Simulation summary

* an N vacancy near the interface of Al2O3 on GaN(0001), 6.1 Å into the GaN from interface 2, the N face, (000-1), of GaN against Al2O3, at a site bonded to 4 Ga: TASK (remark: one site in one model; one charge is only metastable; the same calculation in HSE06 missed its lab check) +2/+1 CTL relative to the GaN VBM -0.09 eV
* vacant N site near the interface of SiO$_2$ on both polar faces of GaN, 1.3 Å into the GaN from interface 1, the Ga face, (0001), of GaN against SiO2, at a site bonded to 4 Ga: TASK (remark: one site in one model; the defect moves or rebonds away from this site; includes a wider rearrangement of the stack; the same calculation in HSE06 missed its lab check) +1/0 CTL relative to the GaN VBM 2.11 eV, 0/-1 CTL relative to the GaN VBM 2.76 eV